r2SCAN molecular dynamics run on hydroxylated monoclinic HfO2(001), with 7.6 bridging OH per nm², recoil ejection of OH from the surface, T = 0 K, supercell area 1.06 nm², one trajectory following a 7.952 eV outward normal recoil of the whole OH species, with its O atom 0.51 Å deeper than the topmost atom and 2 O–Hf bonds to the surface finished: OH center-of-mass kinetic energy along the surface normal at 5.79 fs = 6.92 eV, OH center-of-mass kinetic energy along the surface normal at 12.15 fs = 5.26 eV, OH center-of-mass kinetic energy along the surface normal at 19.34 fs = 3.93 eV, OH center-of-mass kinetic energy along the surface normal at 26.09 fs = 3.11 eV, OH center-of-mass kinetic energy along the surface normal at 35.02 fs = 2.42 eV, OH center-of-mass kinetic energy along the surface normal at 45.38 fs = 1.95 eV
r²SCAN run on amorphous InGaZnO_x (In/Ga/Zn molar ratio 1/3/2), O atom (bonded to 2 In and 1 Ga; to 1 In and 2 Ga without the defect; 3.01 Å from the defect) at an O vacancy holding one H (charge -1; as H on metal; the missing O was bonded to 3 Ga and 1 Zn; nearest metals Ga at 2.0 Å, Ga at 2.2 Å, Ga at 2.4 Å, Zn at 2.4 Å and Ga at 3.0 Å) (remark: not checked against measurements; a learned potential made the glass; it may ionize in a larger cell; metals trap two of the electrons, and in HSE06 such forms are almost never as stable as charge +1; includes a lasting rearrangement of the glass; without the cell's charged background, about 0.2 eV higher per unit of positive charge; with the core hole its sign may differ) finished: O 1s binding energy shift in the initial-state approximation, relative to the O mean in the pristine film = -0.05 eV, defect-induced initial-state shift in the O 1s binding energy of the same atom = -0.03 eV
HSE06 on r2SCAN geometries run on amorphous InGaZnO_x (In/Ga/Zn molar ratio 5/1/3), O atom (bonded to 3 In and 1 Zn; 3.73 Å from the defect) at interstitial H (charge -1; as a hydroxyl; nearest metals Zn at 2.6 Å, In at 2.6 Å, Zn at 3.0 Å, In at 3.0 Å and In at 3.2 Å) (remark: such values missed their lab check; a learned potential made the glass; it may ionize in a larger cell; metals trap two of the electrons, and in HSE06 such forms are almost never as stable as charge +1; includes a lasting rearrangement of the glass) finished: C_Q(¹⁷O) = 3.13 MHz
r²SCAN run on underdense amorphous InGaZnO₄ of density 4.75 g/cm³, Zn atom (bonded to 4 O; 3.95 Å from the defect) at an O vacancy holding one H (charge +1; as H on metal; the missing O was bonded to 2 In, 1 Ga and 1 Zn; nearest metals Zn at 2.1 Å, Ga at 2.2 Å, In at 2.6 Å, In at 2.7 Å and Ga at 3.3 Å) (remark: such values missed their lab check; a learned potential made the glass) finished: ⁶⁷Zn quadrupolar coupling constant C_Q = 32.0 MHz, quadrupolar asymmetry parameter η_Q = 0.18
PBEsol run on Lu₃Ru in Pnma, no. 62, r²SCAN meta-GGA geometry, axes labelled b, a, c from longest to shortest finished: (ρ₀λ)_a, constant mean free path = 46.9 ×10⁻¹⁶ Ω m², ρλ along the b axis at constant λ = 29.1 ×10⁻¹⁶ Ω m², resistivity–mean free path product for transport along c, constant-λ approximation = 37.4 ×10⁻¹⁶ Ω m², ρ×λ figure of merit (constant mean free path, from the isotropic average of the conductivity tensor) = 36.4 ×10⁻¹⁶ Ω m²
HSE06 run on H interstitial near the amorphous Al₂O₃/amorphous SiO₂ interface, amorphous SiO₂ layer, 0.3 Å away from interface 2, bonded to 1 oxygen when the charge is +1 and to 1 aluminum when it is -1 (remark: one site in one model; a metastable level; the H stays a proton, with its electrons on the stack's own atoms; this method missed its lab check) finished: thermodynamic transition level ε(+1/0) relative to the valence band maximum of amorphous Al₂O₃ = 5.24 eV, E_c − E(+1/0), amorphous Al₂O₃ = 0.19 eV, thermodynamic transition level ε(+1/0) relative to the valence band maximum of amorphous SiO₂ = 5.73 eV, E_c − E(+1/0), amorphous SiO₂ = 1.75 eV, thermodynamic transition level ε(0/-1) relative to the valence band maximum of amorphous Al₂O₃ = 2.60 eV, E_c − E(0/-1), amorphous Al₂O₃ = 2.84 eV
r²SCAN run on Ru in Fm-3m, no. 225, interstitial oxygen at a coherent (111) twin boundary (remark: not checked against measurements) finished: E_seg at the most favorable fault site, negative for attraction to the fault = 0.169 eV, ΔE_seg (most favorable site near the fault, negative = segregation favored) = 0.049 eV
r2SCAN+rVV10 run on clean Ge(001)-(2×1), reaction Si3H8(g) → SiH(SiH3)2* + H* (dissociative adsorption) at the two atoms of one dimer (bare Ge and bare Ge), 2.56 nm² simulation cell (remark: this method missed its lab check on barriers) finished: activation barrier from the adsorbed state = 0.47 eV, ΔE‡ measured from the infinitely separated reactants = -0.28 eV, ΔE‡_rev = 1.77 eV, overall reaction barrier, maximum energy rise from any state to a subsequent state = 0.47 eV